{"compound": "Hf2TiC3", "space_group": "Immm", "system": "(010) surface, 4.5 Å film", "method": "DFT (PBEsol)", "surface energy σ [J m-2]": 1.99}
{"compound": "LaMnSi2 (0 0 1) surface", "space_group": "Cmcm, #63", "system": "8.1 Å film", "method": "SevenNet-l3i5 (machine-learned potential)", "surface energy σ [J m-2]": 1.23}
{"compound": "In3P2Sb (0 1 0) surface", "space_group": "Imm2, #44", "system": "19.3 Å film", "method": "DFT (PBEsol)", "surface energy σ [J m-2]": 0.68}
{"compound": "Ti4AgCu (1 1 0) surface", "space_group": "P4/mmm, #123", "system": "8.2 Å film", "method": "CHGNet 0.3.0 (machine-learned potential)", "surface energy σ [J m-2]": 1.16}
{"compound": "hcp silver (0001) surface", "space_group": "P63/mmc, #194", "system": "4.7 Å film", "method": "MEAM (force field)", "surface energy σ [J m-2]": 0.81, "experiment": "Ag (Fm-3m): mean surface energy 1.1 J/m² (solid-vapour, at the melting point)"}
{"compound": "wurtzite indium antimonide (11-20) surface", "space_group": "P63mc, #186", "system": "9.4 Å film", "method": "PET-OMat-S (machine-learned potential)", "surface energy σ [J m-2]": 0.32}
{"compound": "NbW2Mo", "space_group": "Imm2", "system": "(010) surface, 6.8 Å film", "method": "rev-vdW-DF2", "remark": "doubtful: it includes the strain energy of another functional's geometry", "surface energy σ [J m-2]": 3.32}
{"compound": "Pb2SeTe (11-20) surface", "space_group": "R-3m, #166", "system": "8.9 Å film", "method": "DFT (PBE)", "remark": "doubtful: it includes the strain energy of another functional's geometry", "surface energy σ [J m-2]": 0.24}
{"compound": "Ca2MgPdZn (1 0 0) surface", "space_group": "Imm2, #44", "system": "6.5 Å film", "method": "PET-MAD-S 1.6 (machine-learned potential)", "surface energy σ [J m-2]": 0.88}
{"compound": "pyrite-type tin dioxide (0 0 1) surface", "system": "7.7 Å film", "method": "DFT (PBEsol)", "surface energy σ [J m-2]": 1.65}
{"compound": "CoNiGeSi (0 0 1) surface", "space_group": "P21/m, #11", "system": "17.8 Å film", "method": "PET-OMat-S (machine-learned potential)", "surface energy σ [J m-2]": 1.41}
{"compound": "cotunnite-type calcium hydride (0 1 0) surface", "space_group": "Pnma, #62", "system": "7.1 Å film", "method": "DFT (PBE)", "remark": "doubtful: it includes the strain energy of another functional's geometry", "surface energy σ [J m-2]": 0.67}